DFT results

Task: estimate the r2SCAN result for silicon-site gallium (Ga_Si) in LuAuSi (space group P-6m2) (1 of 8 replaced).
Answer: unit cell dimension a 4.290 angstrom, cell length c 7.198 angstrom, average distance from the dopant site to its 3 nearest neighbors 2.578 angstrom and relative variation of the volume per atom 0.637 %

Q: What does r2SCAN+D3(BJ) give for selenium-site silicon (Si_Se) in 1T-PtSe2 (1 of 18 replaced)?
A: The electronic DOS in a window of about ±0.4 eV centered on the Fermi energy is 0.181 states/eV per atom.

Q: What does vdW-DF give for Zr2PbC (space group P6_3/mmc)?
A: The electronic DOS in a window of about ±0.2 eV centered on the Fermi energy is 0.428 states/eV per atom.

Task: estimate the rVV10 result for HfPtSe2Te2 (space group P-3m1).
Answer: electronic DOS in a window of about ±0.4 eV centered on the Fermi energy 0.236 states/eV per atom

Task: estimate the HSE06 result for a (110) film of Zr3NbPd2 (about 10 Å thick ({110} on the underlying cubic axes), with Cu for the outermost Pd).
Answer: electronic DOS in a window of about ±0.2 eV centered on the Fermi energy 1.013 states/eV per atom

Task: estimate the r2SCAN result for a (001)-oriented surface of Ba4PbAt4 (space group C2/m) (slab thickness = 10.6 Å).
Answer: ionization energy 3.27 eV

Q: What does PBEsol give for RbTlIn2I4 (space group P2/m)?
A: The computed band gap is 1.66 eV.

Q: What does r2SCAN give for Eu2Ir3Pt (space group R-3m)?
A: The total magnetic moment per atom is 2.13 Bohr magnetons per atom.

Task: estimate the GLLB-SC result for SnZnSSe (space group P3m1).
Answer: computed band gap 1.76 eV

Q: What does LDA give for Hf3VTe8 (space group R-3m) (remark: doubtful)?
A: The electronic DOS in a window of about ±0.4 eV centered on the Fermi energy is 0.479 states/eV per atom and the maximum spin magnetic moment on a single atom is 1.302 μB.

Q: What does SOGGA give for a (11-20)-oriented surface of RuPt2Au (space group R-3m) (slab thickness = 4.1 Å)?
A: The vacuum work function is 5.21 eV.

Q: What does r2SCAN give for bromine-site chlorine (Cl_Br) in RbKPdBr4 (space group Pmmm) (1 of 16 replaced) (remark: doubtful)?
A: The computed largest spacing between adjacent energy levels near the Fermi level is 1.973 eV.

Q: What does r2SCAN give for a (010)-oriented film of OsTe2 (approximately 13 Å thick, with Se on the outermost Te sites)?
A: The electron affinity is 4.69 eV.

Q: What does r2SCAN give for the (11-20) surface of YNi2Cu (space group R-3m) (8.1 Å film)?
A: The electronic DOS in a window of about ±0.2 eV centered on the Fermi energy is 0.582 states/eV per atom.

Q: What does r2SCAN+rVV10 give for zinc-site iron (Fe_Zn) (site 2 of 3) in HgZn3Se2Te2 (space group R3m) (1 of 12 replaced) (remark: doubtful: the run may have ended in a false, metastable or unconverged electronic or spin state)?
A: The computed highest occupied to lowest unoccupied eigenvalue gap is 0.000 eV.

Q: What does HSE06 give for a (110)-oriented surface of Ti2NbPd (space group P4/mmm) (slab thickness = 9.0 Å)?
A: The vacuum work function is 4.14 eV.

Q: What does optB86b-vdW give for hafnium-site scandium (Sc_Hf) (site 4 of 4) in Hf7TiC8 (space group C2/m) (with 14.3% scandium)?
A: The electronic DOS in a window of about ±0.4 eV centered on the Fermi energy is 0.207 states/eV per atom.

Task: estimate the HSE06 result for a sheet of W2SeTe3 (space group P2/m) (1 layer).
Answer: conduction-band effective mass 0.33 m_0

Task: estimate the PET-OMat-S (machine-learned potential) result for neutral antisite tin on the silicon sublattice (Sn_Si) (next to 1 Ge and 3 Si) in Sn6GeSi3 (space group R3m) (relative to the pure elements, supercell of 30 atoms).
Answer: ΔE_f -0.62 eV

Q: What does r2SCAN give for silicon-site beryllium (Be_Si) (site 2 of 2) in FeSi2 (space group Cmce) (1 of 16 replaced)?
A: The total magnetization of the cell is 1.969 μB and the maximum spin magnetic moment on a single atom is 1.257 μB.

Q: What does PBEsol give for a neutral tin monovacancy (V_Sn) (next to 2 Ge and 2 Si) in Si5Ge3Sn2 (space group Imm2) (relative to the pure elements, supercell of 30 atoms)?
A: The ΔE_f is 2.20 eV.

Task: estimate the r2SCAN result for chromium-site tin (Sn_Cr) in C40 CrSi2 (1 of 9 replaced).
Answer: unit cell dimension a 4.460 angstrom, cell length c 6.391 angstrom, average distance from the dopant site to its 10 nearest neighbors 2.668 angstrom and relative variation of the volume per atom 6.048 %

Task: estimate the r2SCAN result for arsenic-site nitrogen (N_As) in rock-salt InAs (space group Fm-3m) (1 of 16 replaced).
Answer: electronic DOS in a window of about ±0.4 eV centered on the Fermi energy 0.405 states/eV per atom

Task: estimate the HSE06 result for a (010)-oriented surface of MgCdZnSe3 (space group Imm2) (slab thickness = 8.3 Å).
Answer: mean NN distance 2.494 angstrom, separation of the film's two opposite outermost atomic planes 6.750 angstrom and shortest interatomic distance 2.416 angstrom

Task: estimate the r2SCAN result for a freestanding sheet of HMnCl3 (space group P-1) (2-layer stack) (remark: not the ground state).
Answer: electron affinity 3.62 eV

Task: estimate the r2SCAN+rVV10+SOC result for a (010)-oriented surface of SrTaF7 (space group P2_1/m) (slab thickness = 14.4 Å).
Answer: computed band gap 5.98 eV

Q: What does r2SCAN+rVV10 give for a (100)-oriented surface of VCr8 (space group I4/mmm) (slab thickness = 4.2 Å) (remark: doubtful: the cells may be in different spin or electronic states, so their differences needn't come from the stated change)?
A: The vacuum work function is 3.83 eV.

Task: estimate the r2SCAN result for yttrium-site calcium (Ca_Y) in Y2WO6 (space group P4_2/mnm) (1 of 8 replaced) (remark: doubtful: the moment doesn't fit the electron count, so bands are partly filled on this k-mesh).
Answer: computed largest spacing between adjacent energy levels near the Fermi level 3.039 eV and computed highest occupied to lowest unoccupied eigenvalue gap 0.000 eV

Q: What does PBEsol give for MgPb4Se5 (space group C2/m)?
A: The formation enthalpy is -0.66 eV/atom.

Q: What does HISS+SOC give for a (010)-oriented surface of PbCd3S4 (space group Cm) (slab thickness = 8.4 Å)?
A: The computed band gap is 2.65 eV.

Q: What does HSE06 give for a (110)-oriented surface of SnGe2Se2Te (space group Cmc2_1) (slab thickness = 11.4 Å)?
A: The computed band gap is 1.23 eV.

Task: estimate the OFR2 result for a neutral aluminum monovacancy (V_Al) in SrMg6Al2 (space group P4/mmm) (periodic cell with 72 atoms).
Answer: electronic DOS in a window of about ±0.4 eV centered on the Fermi energy 0.443 states/eV per atom